Calculated properties

## Co diffusion along the coherent interface of Cu(111) with two sheets of h-BN, surface cell ratio 1:1, misorientation 0°, ε1 = 0.7% and ε2 = 0.7% in BN
r2SCAN+rVV10 results
remark: the same calculation in r2SCAN missed its lab check; an idealized interface
E_m of the Co–vacancy complex on Cu sites, ∥ [-101]: 0.82 eV
E_m of the Co–vacancy complex on Cu sites, ∥ [1-21]: 0.82 eV
E_m of the Co interstitial/interstitialcy along [-101]: 0.48 eV
E_m of the Co interstitial/interstitialcy along [1-21]: 0.48 eV

## amorphous Ga-Zn oxide (Ga:Zn = 1:2), Zn atom (bonded to 4 O; to 5 O without the defect; 2.66 Å from the defect) at an O vacancy (charge +2; the missing O was bonded to 1 Ga and 3 Zn; nearest metals Zn at 2.1 Å, Ga at 2.3 Å, Zn at 2.5 Å, Zn at 2.7 Å and Zn at 2.9 Å)
HSE06 on r2SCAN geometries results
remark: such values missed their lab check; a learned potential made the glass; includes a lasting rearrangement of the glass; the sign means little, as η is near 1
C_Q (e²qQ/h) of ⁶⁷Zn: -25.5 MHz

## 4H-silicon carbide, nitrogen–sulfur complex (N_C–S_C), ground-state configuration in each charge state
HSE06 results
remark: the pair may not be bound; not checked against measurements
ΔE^f (q = +2, E_F = E_v, hydrostatic, ΔV/V_0 = -1.5%): 169 meV
ΔE^f (q = +2, E_F = E_v, hydrostatic, ΔV/V_0 = +1.5%): -164 meV
formation energy at -2% (001) biaxial strain relative to the unstrained crystal, charge state +2, Fermi level at the valence band maximum: 564 meV
formation energy at +2% (001) biaxial strain relative to the unstrained crystal, charge state +2, Fermi level at the valence band maximum: -237 meV
formation energy at -1% strain under [100] uniaxial stress relative to the unstrained crystal, charge state +2, energetically most favourable orientation, Fermi level at the valence band maximum: 206 meV
formation energy at +1% strain under [100] uniaxial stress relative to the unstrained crystal, charge state +2, energetically most favourable orientation, Fermi level at the valence band maximum: -24 meV

## amorphous In-Ga-Zn oxide (In:Ga:Zn = 1:4:1), Ga atom (bonded to 5 O; 3.53 Å from the defect) at interstitial H (charge +1; as a hydroxyl; nearest metals Ga at 2.4 Å, Zn at 2.5 Å, In at 2.6 Å, In at 2.8 Å and Zn at 3.4 Å)
HSE06 on r2SCAN geometries results
remark: such values missed their lab check; a learned potential made the glass
⁷¹Ga quadrupole coupling constant (C_Q): 8.9 MHz

## a-La2O3/a-SiO2 interface with a nearby oxygen vacancy, z = 0.1 Å into a-SiO2 (z = 0 at interface 2), bonding neighbors: 2 La, 1 Si
r2SCAN results
remark: one site in one model; shallow levels aren't counted; a nearby site is lower; a lower state of another sort isn't counted; includes a wider rearrangement of the stack
equilibrium charge state for E_F = E_VBM of a-La2O3: 2 e
equilibrium defect charge in the n-type limit, E_F = E_C of amorphous La2O3: 0.00 e

## interstitial H near the interface of pseudomorphic Al0.25Ga0.75As on GaAs(001), 7.0 Å into the GaAs from interface 2, bonded to 1 As + 1 Ga at charge +1, bonded to 1 Ga at charge -1
HISS results
remark: one site in one model; its depth differs with its charge; the same calculation in HSE06 missed its lab check
Fermi level position above the GaAs VBM where the stable charge state changes between +1 and -1: 1.03 eV

## magnesium oxide (No. 225), aluminum–vacancy complex (Al_Mg–V_Mg), charge -1, atom: O with 5 Mg at 1.98 to 2.05 Å, 2.2 Å from the defect
HSE06 ΔSCF on r2SCAN geometries results
remark: such values missed their lab check
ΔBE(O 1s) vs. defect-free bulk: -1.13 eV

## monoclinic hafnium oxide, lutetium–vacancy complex (Lu_Hf–V_O), charge 0, spin 1/2, on the O site with 3 Hf at a mean 2.08 Å, about C1 symmetry, nucleus: Lu with 6 O at 2.13 to 2.27 Å, part of the defect, 4.05 Å from the atom with the most spin
r2SCAN on HSE06 geometries results
remark: the isotropic part lacks core polarization
Fermi contact hyperfine coupling of ¹⁷⁵Lu: 323 MHz
anisotropic ¹⁷⁵Lu hyperfine constant b (A∥ = a + 2b): 24.0 MHz

## 2H-aluminum nitride, scandium–scandium complex (Sc_Al–Sc_Al), charge 0, atom: Sc with 5 N at 2.04 to 2.88 Å, part of the defect
PBEsol ΔSCF on r2SCAN geometries results
remark: such values missed their lab check, which had only other elements
Sc 2p BE shift referenced to the scandium-on-aluminum defect with charge 0: -0.07 eV

## amorphous In-Ga-Zn-O (In:Ga:Zn = 2:3:1), In atom (bonded to 6 O; 3.05 Å from the defect) at interstitial H (charge -1; as H on metal; nearest metals Ga at 1.6 Å, Ga at 2.3 Å, Ga at 2.5 Å, Ga at 2.7 Å and Ga at 3.0 Å)
LAK on r2SCAN geometries results
remark: such values missed their lab check, which had only other elements; a learned potential made the glass; usually not the lowest form at this charge; the sign means little, as η is near 1
C_Q (e²qQ/h) of ¹¹⁵In: 237 MHz

## Al(iPr-amd)(CH3)2 adsorbed on Al/Cu-terminated θ-CuAl2(101), iPr-amd: N,N'-diisopropylacetamidinate
r2SCAN+rVV10//rev-vdW-DF2 results
remark: the same calculation in rev-vdW-DF2 missed its lab check
adsorption energy, with more negative values meaning stronger binding: -1.15 eV
formation energy (reference phases: Al(s), CH4(g), NH3(g), H2(g)): 6.50 eV

## α-PbO2 phase of TiO2 with 1 sulfur in place of oxygen per 16 formula units, P1 crystal, free of mechanical stress
r2SCAN+rVV10 results
remark: not checked against measurements; the α-PbO2-type cell's phonons weren't tested
average Ti–ligand bond length: 1.941 Å
ECoN(Ti): 5.3

## θ-Al2O3 (C2/m), Hf on Al's site next to interstitial H, charge -2, Cs symmetry
HSE06 at r2SCAN's lattice results
H–Al separation averaged over 2 neighbours of the defect's hydrogen atom (100-site supercell, single-k-point sampling): 1.756 Å

## bare Rh(111) surface, ordered monolayer of the amine C4H11N (R-NH2 → RNH2*, R = butyl), coverage 4.02 molecules nm⁻², 1 per surface cell
BEEF-vdW on rev-vdW-DF2 geometries results
remark: not checked against measurements
reaction energy per molecule relative to the uncoated surface and gas-phase molecules (negative = favorable): -0.84 eV
φ (uncoated substrate): 5.35 eV

## Si-H cleavage by NH2O⁻(aq) in Si(OH)3-H, 3 additional explicit waters, etchant concentration 1 mol/L, associative mechanism, alternative to the lowest-energy path located
r2SCAN-D4/SMD//B3LYP-D4 results
remark: this method missed its lab check
ΔG‡(25 °C, largest rise from reactants or any earlier minimum): 68.0 kJ/mol

## a-InZnO (In:Zn = 1:5), O atom (bonded to 4 Zn; 3.73 Å from the defect) at interstitial H (charge -1; as H on metal; nearest metals In at 1.8 Å, Zn at 2.7 Å, In at 2.8 Å, Zn at 2.9 Å and Zn at 2.9 Å)
HSE06 on r2SCAN geometries results
remark: such values missed their lab check; a learned potential made the glass; usually not the lowest form at this charge; includes a lasting rearrangement of the glass
¹⁷O QCC (C_Q): 2.21 MHz

## clean Ta(110) surface, O atom (bonded to C, and to 2 Ta of the surface) of intact adsorbed hexafluoroacetylacetone (enol), surface concentration Γ = 0.81 nm⁻²
r2SCAN on r2SCAN+rVV10 geometries results
Bader effective charge of oxygen in the ground state: -1.18 e
Bader atomic charge q(O) in the core-hole final state, hole charge counted: -0.75 e
Bader electron gain ΔN of the adsorbate in response to core ionization (overestimates the transferred charge): 0.61

## aqueous [Mn(C5H7O2)(H2O)4]²⁺ ion, octahedral, quintet, ligand bound by 2 carbonyl O; ligand, in any protonation state: acetylacetonate
B3LYP-D4/C-PCM with 12 explicit outer waters results
⟨r(Mn–O_carbonyl)⟩: 1.907 Å
average manganese–water bond length: 2.100 Å
no. of H-bonds donated to outer H₂O: 7
number of H-bonds accepted by the solute from the outer waters: 2

## molybdenum monocarbide (No. 187), osmium diffusing by the vacancy mechanism, substitutional on the Mo site, paired with a Mo vacancy, chemical potentials limited by the elemental phases or spontaneous vacancy formation, competing compounds neglected
r2SCAN results
remark: this method missed its lab check; diffusion in real samples may be far faster
Q with thermal equilibrium vacancies (Mo-rich limit): 9.09 eV
Q with thermal equilibrium vacancies (C-rich limit): 8.66 eV

## bixbyite yttrium oxide, aluminum–silicon complex (Al_Y–Si_Y), charge 0, spin 1/2, on the Y site with 6 O at a mean 2.28 Å and the Y site with 6 O at a mean 2.28 Å, about C1 symmetry, nucleus: O with 4 Y at 2.23 to 2.29 Å, 4.26 Å from the atom with the most spin
r2SCAN on HSE06 geometries results
remark: this charge is never the stable one; in a test radical the isotropic part was over 25% off the all-electron value
¹⁷O A_iso: -18.8 MHz
uniaxial hyperfine constant b of the oxygen-17 nucleus (A∥ = a + 2b): -3.65 MHz

## Si3H8(a) → SiH3SiH2SiH2(a) + H(a) on Si-terminated TaSi2(10-12) predosed to a coverage of 6.5 I atoms/nm², 1.53 nm² of surface per periodic cell
optB88-vdW//rev-vdW-DF2 results
remark: not checked against measurements; the surface itself rearranges; an adsorbed state may be short-lived; it may split as it lands; the search may have missed a lower arrangement of the layer
energy of reaction with all species adsorbed separately: 1.05 eV

## Mg diffusion along the Rh(111)/Al-terminated α-Al2O3(0001) coincidence interface, surface cell ratio 3:1, misorientation 30°, ε1 = -2.2% and ε2 = -2.2% in Al2O3
RPBE results
remark: the same calculation in r2SCAN missed its lab check; an idealized interface; the cell's two interfaces act on each other across the thin layer
activation energy for diffusion along [-101] (including any defect formation energy): 1.61 eV
activation energy for diffusion along [1-21] (including any defect formation energy): 1.61 eV
activation energy difference relative to bulk diffusion, along the easiest direction: -1.70 eV
Q_gb,min − Q_bulk + E_seg: -2.27 eV

## HfO2, tetragonal, S.G. P42/nmc, cation sites 3.12% Ba and 3.12% Mo, fully relaxed, single Hf30BaMoO64 SQS
HSE06 results
remark: not checked against measurements; the tetragonal cell is distorted, and is tetragonal only on average
computed bandgap energy (counting any defect levels): 3.82 eV

## gas-phase dissociative electron attachment e⁻ + GeCl2(PMe3) → GeCl(PMe3) + Cl⁻
CCSD(T)//ωB97X-D3(BJ) results
remark: not checked against measurements
thermochemical onset at 0 K: 0.43 eV